DFT results

| compound | symmetry | case | method | remark | result |
|---|---|---|---|---|---|
| monoclinic AlGa3P2N2 | Pm, monoclinic | - | DFT (LDA) | doubtful: it includes the strain energy of another functional's geometry | formation energy -0.58 eV per atom |
| cubic Ni5Nb | F-43m, cubic | at 2 GPa | r2SCAN+rVV10 | - | density of states within about 0.2 eV of the Fermi level 0.714 states/eV per atom |